Ba3Zn2O5 (Immm)
functional: HSE06 hybrid DFT
calculated minimum direct band gap: 1.550 eV

ordered Ga0.5Al0.5Sb0.25As0.75 (P3m1)
functional: HSE06 hybrid DFT
calculated minimum direct band gap: 0.777 eV

Bi2YInO6 (Pc), +2.4% biaxial strain in the (001) plane
functional: HSE06 hybrid DFT
calculated minimum direct band gap: 4.259 eV

Hg3Zn3Se4Te2 (P3m1), -4.5% uniaxial strain along [0001]
functional: HSE06 hybrid DFT
calculated minimum direct band gap: 0.618 eV

ordered Sc0.75In0.25N (C2/c), +3% biaxial strain in the (001) plane
functional: HSE06 hybrid DFT
calculated minimum direct band gap: 2.028 eV

C4O2Se4 (P21/c), on the lattice of C4O2S4
functional: B3LYP
calculated minimum direct band gap: 3.834 eV

antifluorite Li2Te (Fm-3m)
functional: PBE0
calculated minimum direct band gap: 4.692 eV

Pb2TiO4 (I4/mmm), at 6 GPa
functional: RS-DDH
calculated minimum direct band gap: 2.450 eV

TiSOCl6 (P-1), -2% biaxial strain in the (001) plane
functional: rev-vdW-DF2
calculated minimum direct band gap: 2.338 eV

Mg3Zn3Se5Te (P3m1)
functional: SCAN0
calculated minimum direct band gap: 2.764 eV
median ħω of optical transitions: 7.464 eV

COSe (R3m), on the lattice of COS
functional: DD-r2SCANH
calculated minimum direct band gap: 7.106 eV

ordered In0.2Al0.8Sb0.8As0.2 (I-4)
functional: HSE06 hybrid DFT
calculated minimum direct band gap: 1.863 eV
orientationally averaged effective hole mass (harmonic average): 0.194 m_e

InSeCl7 (P1)
functional: RS-DDH
calculated minimum direct band gap: 5.043 eV

half-Heusler TiPtGe (F-43m)
functional: HSE06 hybrid DFT
calculated minimum direct band gap: 2.575 eV
orientationally averaged effective hole mass (harmonic average): 0.583 m_e

Ca3MgC6 (Pm)
functional: HSE06 hybrid DFT
calculated minimum direct band gap: 2.582 eV

CoPSe (P21/c), at 12 GPa
functional: SCAN
calculated minimum direct band gap: 0.986 eV

Pb4SbAsBr2 (I-4m2), +1.5% biaxial strain in the (001) plane
functional: r2SCAN meta-GGA
remark: doubtful: the gap is so narrow that the bands may be crossed or inverted
calculated minimum direct band gap: 0.206 eV

MgAu2SnS4 (P-42m)
functional: r2SCAN meta-GGA
remark: doubtful: the gap is so narrow that the bands may be crossed or inverted
calculated minimum direct band gap: 0.064 eV

CsLuCdTe3 (Cmcm)
functional: HSE06@PBE
calculated minimum direct band gap: 2.279 eV

BaCdBiF (P4/nmm)
functional: DFT (PBEsol)
calculated minimum direct band gap: 0.149 eV

α-As2Te3 (C2/m)
functional: HSEsol
calculated minimum direct band gap: 0.831 eV
expt.: band gap = 1.0 eV (monoclinic, 0 K)

C3H6S (P21/c)
functional: mTASK
calculated minimum direct band gap: 2.862 eV

CsLiGeF6 (P312)
functional: PBEsol+D3(BJ)
calculated minimum direct band gap: 6.239 eV

NaAuSe (Cmme)
functional: DD-RSH-CAM
calculated minimum direct band gap: 3.761 eV

NaBaCoH6 (F-43m), +1.12% shear strain between [110] and [001]
functional: r2SCAN meta-GGA
calculated minimum direct band gap: 2.460 eV

AuScSe2 (P3m1), on the lattice of AgScSe2
functional: DD-RSH-CAM
calculated minimum direct band gap: 1.624 eV

NaAu3HfTe4 (P-43m), +1.2% biaxial strain in the (001) plane
functional: r2SCANh
calculated minimum direct band gap: 1.595 eV

α-WO3 (P4/ncc), -1.5% uniaxial strain along [001]
functional: HSE06 hybrid DFT
remark: doubtful: the cell's symmetry or starting geometry may have kept it from a lower structure
calculated minimum direct band gap: 1.698 eV
median ħω of optical transitions: 5.621 eV
expt.: unstrained WO3 (P21/c): smallest direct gap = 3.5 eV (direct optical gap, photoelectrochemical)

TlSe-type In0.5Ga0.5Te (I4/mcm), +3% uniaxial strain along [100], other dimensions held
functional: HSE06 hybrid DFT
calculated minimum direct band gap: 0.363 eV

LiCoC4O4 (P-43m), at 4 GPa
functional: DD-RSH-CAM
calculated minimum direct band gap: 7.487 eV

C8H2Cl4O4 (C2/m)
functional: GW (G0W0 from PBEsol)
calculated minimum direct band gap: 6.012 eV

ordered Ba1.5Sr0.5PbO4 (Amm2)
functional: HSE06 hybrid DFT
calculated minimum direct band gap: 2.577 eV